DFT results

Within the study of adsorption in HSE06+D4 (starting from r2SCAN's structures), a (010)-oriented surface of CaCd2TeO6 [Pc, no. 7] is found to have a ΔE_ads of H (HSE06-D4) of -1.75 eV.
Within the study of adsorption in HSE06+D4 (starting from r2SCAN+rVV10's structures), a (001)-oriented surface of InTiSBr5 [P-1, no. 2] is found to have a ΔE_ads of H (HSE06-D4) of -0.11 eV.